PBE+D3(BJ) run on W4S5Se3 (space group #8), under uniaxial strain of -0.5% in the [001] direction (remark: doubtful) finished: electron effective mass = 0.49 m_0
r2SCAN run on ZnCdSe2 (space group #156), biaxial ε_∥ = +1.2%, (0001) plane finished: electron effective mass = 0.10 m_0
PBE run on BaZnPF (space group #129) finished: electron effective mass = 0.24 m_0
rev-vdW-DF2 run on famatinite Ga3AlAs4, under uniaxial strain of +2% in the [100] direction finished: electron effective mass = 0.04 m_0
r2SCAN run on cubic perovskite BaTiO3, (001) plane strained biaxially by +1.5%, remaining dimensions unchanged finished: electron effective mass = 0.64 m_0; vs measured: unstrained BaTiO3 (P4mm): electron mass = 6.5 m_e
r2SCAN run on KZnF3 (space group #221), lattice fixed to that of KCdF3 finished: electron effective mass = 0.46 m_0
PBE run on NaLiIr2O4 (space group #10), biaxial ε_∥ = -1.2%, (010) plane finished: electron effective mass = 0.99 m_0
PBE run on TiWO5 (space group #107), under 8 GPa pressure (remark: doubtful) finished: electron effective mass = 0.38 m_0
LDA run on NaBaZrNbO6 (space group #216) finished: electron effective mass = 0.46 m_0
WC run on PbMgSSe (space group #160) finished: electron effective mass = 0.52 m_0
LDA run on CsRbClI (space group #99), biaxial ε_∥ = -2.4%, (001) plane finished: electron effective mass = 0.36 m_0
rSCAN run on KI (space group Pm-3m) finished: electron effective mass = 0.30 m_0; vs measured: KI (phase not stated): electron mass = 0.536 m_e (polaron mass, at 5 K or lower, cyclotron resonance)
PBE+D3(BJ) run on HfZrS2Se2 (space group #8), under uniaxial strain of +0.75% in the [001] direction (remark: doubtful) finished: electron effective mass = 0.49 m_0
PBE run on Pb2AlTaO6 (space group #123) (remark: doubtful) finished: electron effective mass = 0.43 m_0
PBE run on chalcopyrite AgInS2 (space group I-42d) finished: electron effective mass = 0.08 m_0
optB88-vdW run on chalcopyrite-type ZnGeP2, under uniaxial strain of +1.5% in the [001] direction finished: electron effective mass = 0.08 m_0